According to LDA on r²SCAN+rVV10 geometries, Gd in place of Hf at the 180° domain wall on (110) in polar orthorhombic (Pca21) HfO2 (with the tetragonal pattern reversed and the polar layers in register, charge -1, defect at (0, 0, 0) of the non-polar parent's cell, one defect per 73 Å² of wall) (remark: not checked against measurements; uncorrected for its images' field, which can attract the wall) has an E_b to the domain wall (positive if attractive) of 0.050 eV and an absolute domain-to-domain energy difference of the defect of 0.001 eV.
At the r²SCAN+rVV10 level, Si dopant on the Hf site at the 180° (010) domain wall in orthorhombic Pca2_1 HfO2 (tetragonal pattern kept, polar layers in register, +1% biaxial strain across the polar axis, charge 0, defect at (0, 0, 0) of the non-polar parent cell, one defect per 53 Å² of wall) (remark: not checked against measurements; the wall slides freely from some places; the wall is held partway through a step, so it depends on the defects' spacing) shows an E_b to the domain wall (positive if attractive) of 0.905 eV.
At the PBEsol on r²SCAN+rVV10 geometries level, a missing O atom at the (010) 180° domain wall of ferroelectric orthorhombic HfO2 (space group Pca2₁) (with the tetragonal pattern kept and the polar layers in register, at -1% biaxial strain across the polar axis, charge 0, defect at (0.25, 0.75, 0.25) of the non-polar parent's cell, 3-fold O site, one defect per 53 Å² of wall) (remark: not checked against measurements) shows an E_b to the domain wall (positive if attractive) of 0.064 eV and an absolute domain-to-domain energy difference of the defect of 0.000 eV.
At the r²SCAN on r²SCAN+rVV10 geometries level, Mg_Ga at the 180° (11-20) domain wall in wurtzite GaN (armchair inversion domain boundary, charge state -1, one defect per 114 Å² of wall area) (remark: not checked against measurements; uncorrected for its images' field, which can attract the wall) shows an E_b to the domain wall (positive if attractive) of 0.030 eV and an absolute domain-to-domain energy difference of the defect of 0.000 eV.
At the PBEsol on r²SCAN+rVV10 geometries level, Al in place of Zr paired with a vacancy of O at the 180° domain wall on (010) in polar orthorhombic (Pca21) ZrO2 (with the tetragonal pattern reversed and the polar layers in register, which is locally Pbca, charge +1, defect at (0, 0, 0) and (-0.25, -0.25, -0.25) of the non-polar parent's cell, 3-fold O site, one defect per 54 Å² of wall) (remark: not checked against measurements; the defect partly reverses its neighbours; the defect changes its form as the wall passes; a layer can be half reversed, so the wall's places are only nominal; a lower form, in which an atom hops or much of the host moves, isn't counted; uncorrected for its images' field, which can attract the wall) shows an E_b to the domain wall (positive if attractive) of -0.072 eV.